First-principles data

DFT-HSE06 run on GaS, freestanding sheet finished: calculated smallest direct gap = 3.845 eV
DFT-PBE run on Cu2CoAg (space group Pmmm) finished: formation energy = 0.22 eV/atom
DFT-PBEsol run on Pb5CdTe6 (space group C2/m), +2% strain applied along the [100] axis finished: volume = 32.5 Å³/atom
DFT-PBE run on Li7Cu2N3 (space group R-3m) finished: lowest optical phonon at the zone centre (negative if imaginary) = -161.5 cm⁻¹
optB88-vdW run on Au (space group Im-3m) finished: mean Fermi velocity = 14.44 10⁵ m/s, elastic constant C11 = 160.0 GPa, elastic constant C12 = 163.4 GPa, elastic constant C44 = 79.63 GPa
SevenNet-0 (machine-learned potential) run on BaSrZrHfO6 (space group Pmmm) finished: formation energy = -3.33 eV/atom
WC run on Cr2O3 (space group R-3c), ε_biax = +2% in the (10-10) plane, all other strains zero finished: magnetic moment = 0.00 μB/atom
DFT-PBEsol run on α′-Ag3In (space group Pm-3m), +1.5% biaxial strain in the (110) plane (remark: without LO-TO splitting) finished: highest zone-center phonon = 154 cm-1